r2SCAN gives the CCr2Rh2 (10-11) surface (R-3m, #166) (film 7.0 angstroms in thickness) (remark: doubtful) a surface energy of 2.03 J/m2.
PET-OMat-S (machine-learned potential) predicts that the Cu2MnS4Si (100) surface (I-42m, #121) (film 7.9 angstroms in thickness) has a surface energy of 0.87 J/m2.
HSE12s predicts that the PdSr2 (101) surface (I4/mcm, #140) (film 7.6 angstroms in thickness) (remark: doubtful: it includes the strain energy of another functional's geometry) has a surface energy of 0.45 J/m2.
HSE06 gives the AlF3H2O2Pb (010) surface (P-1, #2) (film 11.6 angstroms in thickness) a surface energy of 0.46 J/m2.
PBEsol gives the (110) surface of YbIr (Pm-3m) (13.9 Å film) a surface energy of 1.54 J/m2.
r2SCAN+SOC predicts that the CdInLiSe3 (010) surface (Cm, #8) (film 4.2 angstroms in thickness) (remark: doubtful: it includes the strain energy of another functional's geometry) has a surface energy of 0.34 J/m2.
rev-vdW-DF2 gives the (100) surface of SrAu2Al2 (I4/mmm) (6.5 Å film) (remark: doubtful: it includes the strain energy of another functional's geometry) a surface energy of 1.15 J/m2.
PBEsol predicts that the EuF3 (010) surface (Pnma, #62) (film 10.5 angstroms in thickness) has a surface energy of 0.52 J/m2.
HSE12 gives the (101) surface of Ta4FeZn (P4/mcc) (5.8 Å film) (remark: doubtful: it includes the strain energy of another functional's geometry) a surface energy of 2.78 J/m2.
SOGGA predicts that the In4SbTe3 (100) surface (I4/mmm, #139) (film 15.3 angstroms in thickness) (remark: doubtful: it includes the strain energy of another functional's geometry) has a surface energy of 0.35 J/m2.
r2SCAN gives the (10-10) surface of La2PdAl6 (P-3m1) (15.7 Å film) a surface energy of 0.95 J/m2.
r2SCAN+SOC predicts that the (0001) surface of ZrZn3 (P63/mmc) (8.6 Å film) has a surface energy of 1.55 J/m2.
r2SCAN+rVV10 gives the Cu4P2Sc (11-20) surface (R-3m, #166) (film 9.8 angstroms in thickness) a surface energy of 1.48 J/m2.
MACE-MPA-0 (machine-learned potential) predicts that the HfO6V2 (110) surface (C2/m, #12) (film 9.7 angstroms in thickness) has a surface energy of 0.74 J/m2.
PBEsol gives the CoGe2RuSr (100) surface (I-4m2, #119) (film 8.2 angstroms in thickness) a surface energy of 1.60 J/m2.
PBEsol predicts that the Ag4AlCu3 (11-20) surface (R3m, #160) (film 5.6 angstroms in thickness) has a surface energy of 1.25 J/m2.
LDA gives the V2W (10-10) surface (P6_3/mmc, #194) (film 12.7 angstroms in thickness) (remark: doubtful: it includes the strain energy of another functional's geometry) a surface energy of 3.34 J/m2.
HSE03 predicts that the (100) surface of LaFe2AlO6 (Imm2) (5.6 Å film) (remark: doubtful: it includes the strain energy of another functional's geometry) has a surface energy of 0.93 J/m2.
r2SCAN predicts that the As2CrMo (110) surface (Pmc2_1, #26) (film 14.5 angstroms in thickness) (remark: doubtful: it includes the strain energy of another functional's geometry) has a surface energy of 0.66 J/m2.
PBEsol predicts that the Nb2Ni3Si Laves phase (10-10) surface (film 8.3 angstroms in thickness) has a surface energy of 2.71 J/m2.
HSE06 predicts that the (110) surface of Ba2ZnSn (Fm-3m) (8.7 Å film) (remark: doubtful: it includes the strain energy of another functional's geometry) has a surface energy of 0.51 J/m2.
r2SCAN predicts that the MgMo2Si2 (100) surface (P4/mbm, #127) (film 6.6 angstroms in thickness) has a surface energy of 2.60 J/m2.
LDA predicts that the (0001) surface of Cu2Sn3 (P63/mmc) (12.6 Å film) (remark: doubtful: it includes the strain energy of another functional's geometry) has a surface energy of 0.86 J/m2.
r2SCAN gives the Al3Ca3Sn2Zn (10-10) surface (P-62m, #189) (film 12.6 angstroms in thickness) a surface energy of 0.80 J/m2.